Calculated properties

SiH3CH3* → SiH2CH3* + H* on CoSi2(111), Si-terminated, 1.8 PF3 nm⁻² precoverage, 1.12 nm² cell | RPBE//rev-vdW-DF2 (remark: any barrier to entering the layer is left out) | energy of the activated complex relative to the reactant in the gas phase: 0.83 eV
polar orthorhombic (Pca21) Hf0.5Zr0.5O2 with La on 3.12% of the cation sites and P on 3.12% of the cation sites, stress-free, one quasi-random Hf15Zr15LaPO64 cell, single domain, axis 1 the long one and 3 along the polarization as counted from fluorite | r²SCAN+rVV10 (remark: not checked against measurements) | d33 piezoelectric coefficient: -2.0 pm/V | d31 piezoelectric coefficient: -3.3 pm/V | d32 piezoelectric coefficient: -2.0 pm/V | d15 piezoelectric coefficient: -1.9 pm/V | d24 piezoelectric coefficient: 8.3 pm/V | piezoelectric strain coefficient d33,f of a laterally clamped film, along c: -3.83 pm/V
m-ZrO2 (space group P21/c) with substitutional Y at 6.25% of cation sites and Cl at 3.12% of anion sites, stress-free, one quasi-random Zr30Y2O62Cl2 cell | HSE06 (remark: not checked against measurements) | calculated band gap (counting any defect levels): 5.19 eV
otherwise H-terminated Si(110), band of the bend of GeH bonded to Ge and two Si (2 modes per cell) at the reacting site after the step PH3(g) → PH2* + H* (at two bonded surface atoms (bare Ge and bare Ge)), 1.3 nm² cell | PBEsol (remark: the product may have lower forms) | intensity-weighted average harmonic wavenumber: 547 cm-1